Simulation summary

Within HSE06 ΔSCF on r2SCAN+rVV10 geometries, a C atom (bonded to H and 2 C; one of 4 alike) of intact adsorbed MgCp2 on hydroxylated monoclinic ZrO2(-111), with 4.5 bridging OH per nm² (coverage 0.75 per nm²) (remark: not checked against measurements; partly dissociated, with a bond stretched by over 18%; a bond of the surface opens) is found to have a core-level C 1s binding-energy shift (relative to C bonded to H, 2 C and Mg in gaseous MgCp2) of -2.10 eV.
An iodine substitutional on selenium in Mg1 Se4 Zn3 (P4̄3m, No. 215) (ordered phase of the alloy, optimal growth conditions for incorporation, chemical potentials of -1.22 eV (I) and -1.7 eV (Se) relative to their elemental references) was studied in r2SCAN with HSE06 band edges + a hydrogenic model with r2SCAN's band mass (remark: not converged with the cell's size; not checked against measurements), where its formation energy with Fermi level at valence band top (charge 0) equals 1.55 eV.
a slab model of the monoclinic ZrO₂ (001) surface (P21/c, free-standing, 6 cation layers) ((2×1) surface supercell, unpassivated, 2 Nd_Zr + 1 V_O per 54 Å², dopants in the top cation layer) was studied in r2SCAN+rVV10 (remark: not checked against measurements; includes a lasting rearrangement of the host; the k-mesh can miss a band edge; 4f levels left out), where its ionisation energy (face near the dopants) equals 6.19 eV, its ionisation energy (far face) equals 8.09 eV, its electron affinity (face near the dopants) equals 1.92 eV, its electron affinity (far face) equals 3.83 eV and its calculated band gap (counting any surface states) equals 4.26 eV.
The band of the antisymmetric deformation of CH3 bonded to C (mixed with the bend of CH bonded to two C and Ru; 3 modes per cell) at the reacting site before the step O-H* + O-Ru(EtCp)* → (O)2Ru* + EtCpH (earlier: Ru(EtCp)(dmpd) binds at O-H and loses dmpd as Hdmpd; dmpd = 2,4-dimethylpentadienyl) on amorphous SiO2 with 4.1 OH per nm² (1.5 nm² cell) was studied in r2SCAN+rVV10 (remark: such values missed their lab check in r2SCAN+rVV10; one small patch, and a learned potential made the glass), where its harmonic wavenumber of the band's lowest mode equals 1480 cm-1 and its harmonic wavenumber of the band's highest mode equals 1496 cm-1.
the gas-phase reaction TiEt4 + H2S → TiEt3(SH) + C2H6 was studied in CCSD(T)//PBE0-D3(BJ) (remark: not checked against measurements; the barrier from the reactants' complex may be much higher), where its activation enthalpy at 298 K (one step, from separated reactants) equals 22.4 kJ/mol.
Within r2SCAN with HSE06 band edges, a gold substitutional on gallium in Al1 As8 Ga7 (F4̄3m, No. 216) (chemically ordered alloy, 4a site, 4 As neighbors, mean bond length 2.46 Å) is found to have a zero phonon line (hole capture at charge -2) of 0.95 eV, a relaxation energy (hole capture at charge -2) of 0.10 eV and an emission width at 300 K (hole capture at charge -2) of 0.17 eV.
Within r2SCAN molecular dynamics, the recoil ejection of Br from the surface of (100) silicon substrate, originally bare with buckled dimers in a p(2×2) pattern, that has taken up 13.5 × 10¹⁴ Br atoms cm⁻² (topmost Br, bonded to 1 surface Si atom, initial velocity along the outward normal, 1.18 nm² supercell, T = 0 K) (remark: not checked against measurements) is found to have an outward kinetic energy left to the Br once it has escaped (estimated after a recoil of 5.369 eV) of 0.04 eV.
interstitial H in amorphous In-Nb oxide (In:Nb = 5:1) (12 sampled sites that can trap electrons, Fermi level at the conduction band minimum) was studied in HISS (remark: a learned potential made the glass; not checked against measurements; single trapped electrons weren't searched, and may be lower in hybrids), where its share of sites whose stable charge is +1 equals 83 % and its share of sites whose stable charge is -1 equals 17 %.
Within r2SCAN on HSE06 geometries, a defect pair of a germanium substitutional on lanthanum and a fluorine substitutional on oxygen in hexagonal La₂O₃ (P3̄m1, No. 164) (charge -1, spin 1/2, on the O site with 4 La at a mean 2.39 Å, about C1 symmetry, nucleus: F with 3 La at 2.45 to 2.50 Å and 2 O at 2.79 to 2.80 Å, part of the defect, 3.21 Å from the atom with the most spin) (remark: this charge is never the stable one) is found to have a net spin on the atom (in its Voronoi cell) of 0.005 electrons.
An O atom (neighbours Ga at 1.83 Å (which has 4 O), Zn at 1.92 Å (3 O), Zn at 2.03 Å (4 O); 2.67 Å from the defect) at an O vacancy holding one H (charge -1; as H on metal; the missing O was bonded to 1 Ga and 3 Zn; nearest metals Zn at 1.3 Å, Ga at 1.7 Å, Zn at 2.0 Å, Zn at 2.1 Å and Zn at 3.2 Å) in amorphous Ga-Zn oxide (Ga:Zn = 1:2) was studied in r²SCAN (remark: not checked against measurements; a learned potential made the glass; it may ionize in a larger cell; metals trap two of the electrons, and in HSE06 such forms are almost never as stable as charge +1; without the cell's charged background, about 0.2 eV higher per unit of positive charge; with the core hole its sign may differ), where its initial-state O 1s binding-energy shift (relative to its element's mean in the defect-free film) equals -0.73 eV and its initial-state O 1s binding-energy shift (relative to the same atom without the defect) equals -0.58 eV.
Within r2SCAN+rVV10, a C atom (in C4H13N2Si; bonded to 3 H and N; 2.2 Å above the adsorbate-free surface's top heavy atom) of the adsorbed product of the step O-H* + SiH(NMe2)3 → O-SiH(NMe2)2* + HNMe2 on hydroxylated anatase TiO₂(001) at a terminal OH coverage of 4.7 nm⁻² (adsorbed at a surface density of 0.78 × 10¹⁴ per cm²) (remark: the real surface's full reconstruction is left out; the product may have lower forms) is found to have a shortest bond length C-H of 1.09 Å, a longest bond length C-H of 1.10 Å and a bond length C-N of 1.45 Å.
Within rev-vdW-DF2, the reaction Ir(MeCp)(cod)* → Ir(cyclo[CCH2CH2CHCHCH2CH2CH])(MeCp)* + H* on Ir(211) precovered with 7.7 CO per nm² (1.82 nm² cell, cod: 1,5-cyclooctadiene) (remark: this method missed its lab check on clean surfaces' barriers) is found to have an activation barrier from the adsorbed reactant of 1.09 eV and an energy of the transition state relative to the gas-phase reactant of -0.28 eV.
the gas-phase dissociation SiF(NMe2)2 → Si(NMe2)2 + F was studied in CCSD(T)//ωB97X-D3(BJ) (remark: not checked against measurements), where its bond dissociation energy at 0 K equals 4.64 eV.
Within HSE, O on P's site next to Si on Ga's site in zinc-blende GaP (F-43m) (charge -1, spin 1/2, about C1 symmetry, nucleus: Ga with 4 P at 2.37 to 2.39 Å, 4.25 Å from the atom with the most spin) (remark: this charge is never the stable one; the isotropic part lacks core polarization) is found to have a principal ⁶⁹Ga hyperfine value (smallest in size) of 189 MHz, a principal ⁶⁹Ga hyperfine value (middle in size) of 192 MHz and a principal ⁶⁹Ga hyperfine value (largest in size) of 205 MHz.
Within a mean-field microkinetic model on RPBE//rev-vdW-DF2 (worse than guessing on published processes), thermal ALD of Rh on Rh(111) using (EtCp)Rh(CO)2 followed by CH₃CH(CH₃)OH (doses: 10 Pa for 2 s then 100 Pa for 10 s, with 5 s purges) (remark: this model missed its lab check; the model has no sink for the precursor's carbon, so any that stays limits growth; unlimited, CVD-like growth from an endless supply of gas, with solid C favoured) is found to have a net Rh growth per cycle (400 °C) of 92 atoms/nm².
Within ωB97X-D3(BJ), the gas-phase abstraction Rh(C5H4Et)(CO)2 + CH₃ -> Rh(cyclo[C(CHCH₃)CHCHCHCH])(CO)₂ + CH₄ is found to have a Hirshfeld charge on the Rh in the first product of 0.21 e, a C-H distance (new bond in the second product) of 1.10 Å, a C-H Mayer bond order (new bond in the second product) of 1.00 and a Hirshfeld charge on the C in the second product of -0.17 e.
Within DD-RSH-CAM, a rhodium substitutional on indium in Al1 In1 P2 (P4̄m2, No. 115) is found to have a distance from the Rh atom to its nearest neighbour, P (charge +2) of 2.27 Å, a displacement of the Rh atom from the lattice site (charge +2) of 0.02 Å, a distance from the Rh atom to its nearest neighbour, P (charge +1) of 2.31 Å, a displacement of the Rh atom from the lattice site (charge +1) of 0.02 Å, a distance from the Rh atom to its nearest neighbour, P (charge 0) of 2.31 Å and a displacement of the Rh atom from the lattice site (charge 0) of 0.04 Å.
Ge diffusion in the Cu bulk was studied in GGA-PBEsol (remark: the same calculation in r2SCAN missed its lab check), where its energy of the substitutional Ge above the most stable state of Ge there equals 0.00 eV and its energy of the pair of substitutional Ge and a vacancy on Cu sites above the most stable state of Ge there equals 1.05 eV.
Within r²SCAN, the Pd atom at the [11̄00]-axis symmetric tilt grain boundary on the (112̄1) plane of hcp Ru (one impurity atom per 0.84 nm²) (remark: only its sign was checked against measurements; the host has moments that may be an artifact) is found to have a Rice-Wang change in the work of separation per solute atom (negative if embrittling) (solute left where the cleavage finds it) of -1.12 eV and a change in the work of separation per area (solute left where the cleavage finds it) of -0.21 J/m².
Within optB86b-vdW, the ZrSSe-on-PtSe₂ bilayer, AbC AbC stacked, with the ZrSSe layer ordered S-Zr-Se upward (atomic planes listed from the bottom, A/B/C for anions, layers strained to share one in-plane unit cell) (remark: not checked against measurements; sensitive to the choice of valence shells) is found to have an interlayer spacing between the facing atomic planes of 2.882 Å.
An O atom (bonded to 1 In and 2 Zn; 3.27 Å from the defect) at an O vacancy holding one H (charge +1; as H on metal; the missing O was bonded to 1 In and 2 Zn; nearest metals Zn at 1.8 Å, Zn at 1.9 Å, In at 2.4 Å, In at 3.4 Å and Zn at 3.5 Å) in amorphous In-Zn oxide (In:Zn = 1:1) was studied in r²SCAN (remark: such values missed their lab check; a learned potential made the glass), where its quadrupole coupling C_Q of ¹⁷O equals 4.35 MHz and its field-gradient asymmetry η equals 0.45.
A fluorine substitutional on oxygen in α-quartz GeO₂ (P3₁21, No. 152) (spin magnetic moments of 1 and 0 μB in charge states 0 and -1, respectively, metastable in charge state 0) was studied in HSE (remark: one charge is never the lowest (negative U); it has rearranged away from the named sites), where its transition level above valence band (0/-1) equals 3.80 eV and its transition level below conduction band (0/-1) equals 1.78 eV.
An O atom (bonded to 3 In and 1 Zn; 3.80 Å from the defect) at an O vacancy with one H 2.5 Å away (charge -1; as H on metal; the missing O was bonded to 4 In; the metals nearest to the vacant site are In at 1.6 Å, In at 1.9 Å, In at 2.4 Å, In at 2.6 Å and Zn at 3.6 Å) in non-crystalline In-Zn oxide of metal composition In:Zn = 2:1 was studied in r²SCAN (remark: not checked against measurements; a learned potential made the glass; it may ionize in a larger cell; metals trap two of the electrons, and in HSE06 such forms are almost never as stable as charge +1; without the cell's charged background, about 0.2 eV higher per unit of positive charge; with the core hole its sign may differ), where its initial-state O 1s binding-energy shift (relative to its element's mean in the defect-free film) equals 0.38 eV and its initial-state O 1s binding-energy shift (relative to the same atom without the defect) equals -0.12 eV.
Within harmonic transition-state theory on rev-vdW-DF2, H abstraction from adsorbed SiH₃N(C(CH₃)(NCH(CH₃)₂))(CH(CH₃)₂) to give adsorbed SiH₂N(C(CH₃)(NCH(CH₃)₂))(CH(CH₃)₂) and adsorbed H on the Ni/Si-terminated NiSi(010) surface (axes b < a < c) (remark: this method missed its lab check on barriers; a lower, chelated state may have been missed) is found to have a log10 of the forward rate constant in s⁻¹ (200 °C) of 13.0, a log10 of the forward rate constant in s⁻¹ (300 °C) of 13.0 and a log10 of the forward rate constant in s⁻¹ (400 °C) of 13.0.
Within r2SCAN on HSE06 geometries, a technetium substitutional on hafnium in monoclinic HfO₂ (charge 0, spin 3/2, about C1 symmetry, nucleus: O with 1 Tc at 2.02 Å and 2 Hf at 2.10 to 2.16 Å, 2.02 Å from the atom with the most spin) (remark: in a test radical the isotropic part was over 25% off the all-electron value) is found to have an isotropic ¹⁷O hyperfine coupling a of -2.91 MHz and an axial ¹⁷O hyperfine coupling b (A∥ = a + 2b) of 2.65 MHz.
Within HSE, an O vacancy with Mg in place of Hf beside it near the interface of monoclinic HfO2(001) on amorphous SiO2 (0.7 Å into the monoclinic HfO2 from interface 1) (remark: one site in one model; one charge is only metastable; this method missed its lab check) is found to have a transition level above valence band of monoclinic HfO2 (-1/-2) of 5.99 eV.
Within rev-vdW-DF2, a bilayer of SnSSe (Se-Sn-S from the bottom) on ZrS2 in AbC AcB stacking (sites lettered from the bottom, anions in capitals, strained to a common lattice) (remark: not checked against measurements) is found to have a valence band maximum relative to the vacuum above of -6.355 eV and a conduction band minimum relative to the vacuum above of -5.676 eV.
Within HSE06 ΔSCF on r2SCAN+rVV10 geometries, a C atom (bonded to 2 C and F) of intact adsorbed hexafluorobutadiene on pristine β-Si₃N₄(0001) (adsorbed at a surface density of 0.67 × 10¹⁴ per cm²) (remark: its lab check passed, but had no case like this; the surface is metastable, as it has a lower form; at best metastable, as a reacted form is lower; less sure, as electrons probably drifted into a level that the hole pulls down) is found to have a core-level C 1s binding energy (from the vacuum level of the adsorbate-free surface, calibrated to one measured line) of 294.04 eV.
Within PBE0-D3(BJ) on r2SCAN+rVV10 geometries, the reaction Al-O + NH3 → Al-NH2 + H-O of one molecule with one Al-O bond in amorphous Al2SiO5 (at one 1.72 Å bond picked for a low transition state and for a low product, with the attacked Al bonded to 4 O, and the leaving O to 2 Al at an angle of 169° to the bond) (remark: not checked against measurements; a learned potential made the glass; other bonds change too; the search is unsure in glasses with a metal) is found to have an energy of the molecule beside the bond before it reacts (relative to the free gas and the empty glass) of -1.80 eV.
Within RPBE on rescaled rev-vdW-DF2 geometries, H diffusion into the Pt(111) surface (weakest-bound H_ads of 5 per cell (10.6 atoms nm⁻²), starting in the first 2.15 Å below the surface and ending 2.15–4.3 Å below it, both at minimum-energy sites, coadsorbates staying on the surface) (remark: not checked against measurements) is found to have an overall barrier (without zero-point energy) of 0.21 eV.
As on Si's site next to P on Si's site in 4H-SiC (P63mc) (in its lowest form at each charge) was studied in r²SCAN (remark: not checked against measurements), where its lowest principal value of the elastic dipole (positive if it expands the crystal) (charge 0) equals 3.2 eV, its middle principal value of the elastic dipole (positive if it expands the crystal) (charge 0) equals 4.3 eV and its highest principal value of the elastic dipole (positive if it expands the crystal) (charge 0) equals 16.9 eV.
AlH₂I* → AlHI* + H* on Al/Cu-terminated η2-CuAl(001) (axes b < c < a) was studied in optB88-vdW//rev-vdW-DF2 (remark: this method puts whole depositions too far uphill), where its reaction energy (each species adsorbed separately) equals 0.08 eV.